Simulation summary

With PET-OMat-S (machine-learned potential), we obtain for NbWGa (I4mm) a bulk modulus of 187 GPa.
With PBEsol+DMFT, we obtain for TaNbN2 (Pmma) (m/n superlattice, m = 1, n = 1) a largest lasting moment of a d shell in the paramagnet of 0.034 μB, a largest instantaneous moment of a d shell of 1.566 μB and a mass enhancement of the quasiparticles of 1.039.
Calculations on VRuCoPt (Pmmm) with r²SCAN yield a density of states within about 0.4 eV of the Fermi level of 0.742 states/eV per atom.
With r²SCAN, we obtain for NaLiSc2S4 (P3m1) (2 + 2 superlattice) a volume of 19.3 Å³/atom.
With GGA-PBEsol, we obtain for Sn3Pb3SeSTe4 (P1) (m/n superlattice, m = 2, n = 2) an energy of formation of -0.37 eV/atom.
With r²SCAN, we obtain for BaSrHgSn (P4/mmm) (m/n superlattice, m = 2, n = 2) a volume of 35.0 Å³/atom.
Calculations on Mo3Mg (Pm-3n) with r2SCAN+D3(BJ)-ATM+SOC yield a volume of 15.6 Å³/atom.
Calculations on NaAgCdSe2 (P3m1) with AM05 yield a volume of 23.4 Å³/atom.
With GGA-PBEsol, we obtain for Co2Ni2In2BiSb (Pm) (m/n superlattice, m = 1, n = 1) a density of states within about 0.4 eV of the Fermi level of 0.753 states/eV per atom.
With r²SCAN, we obtain for Al4N2PAs (Amm2) a density of 3.309 g/cm³, a mean distance to the nearest neighbour of 2.069 Å, a lattice constant a of 3.489 Å, a lattice constant b of 7.036 Å, a lattice constant c of 9.887 Å and a mean distance from Al to its 2 nearest neighbours of 1.990 Å.
With GGA-PBEsol, we obtain for Ca3MgC (Pm-3m) a volume of 26.6 Å³/atom.
Calculations on VPdIr2Pt2 (Cm) (m/n superlattice, m = 2, n = 2) with r²SCAN yield an energy of formation of -0.22 eV/atom.
With r²SCAN, we obtain for PdPtZn2O4 (R-3m) (m/n superlattice, m = 1, n = 1) an energy of formation of -0.93 eV/atom.
Calculations on CaGeN (P4/nmm) with optB88-vdW yield a volume of 16.5 Å³/atom.
With LC-ωPBE, we obtain for Sr2SiGeO6 (P4/mmm) (1 + 1 superlattice) an onset of strong absorption (10 per μm) of 9.699 eV, a reflectance at 589 nm of 6.379 %, a refractive index at 589 nm of 1.676, an extinction coefficient at 589 nm of 0.000, a refractive index at 193 nm of 1.746 and an extinction coefficient at 193 nm of 0.000.
Calculations on Nb2NiRu (P4/mmm) (1 + 1 superlattice) with DFT-LDA (remark: doubtful: it includes the strain energy of another functional's geometry) yield an energy of formation of -0.16 eV/atom.
Calculations on Ba4Mg3Cd (Im-3m) with HSE yield a calculated band gap of 0.00 eV.
With DFT-LDA, we obtain for ZrPtSi2 (Cmcm) a density of states within about 0.4 eV of the Fermi level of 0.255 states/eV per atom.
With EAM (force field), we obtain for Ni2ZrTi (P-1) (m/n superlattice, m = 4, n = 4) (remark: doubtful: it relaxed to a cell whose proportions differ from the given one's by over 8%) a shear modulus (Hill average) of 41.44 GPa, a Young's modulus (Hill average) of 111.8 GPa, a Poisson's ratio (Hill average) of 0.348, a longitudinal speed of sound in a polycrystal of 5.020 km/s, a transverse speed of sound in a polycrystal of 2.420 km/s and an elastic Debye temperature of 328.1 K.
With DFT-LDA, we obtain for Nb6TeS (Pm-3) (1 + 1 superlattice) a volume of 16.8 Å³/atom.
With LAK, we obtain for CaPbCu4O6 (Pmm2) (1 + 1 superlattice) (remark: doubtful: it includes the strain energy of another functional's geometry) an energy of formation of -1.31 eV/atom.
With OFR2, we obtain for BaNiS3 (P63/mmc) a calculated band gap of 0.00 eV.
Calculations on YLuH2ClI3 (P3m1) (m/n superlattice, m = 1, n = 1) with HSE06+D3 yield a mean electron mass of 0.85 m_e.
Calculations on Ti4CO2N (P4/mmm) (2 + 2 superlattice) with SevenNet-0 (machine-learned potential) yield an energy of formation of -1.89 eV/atom.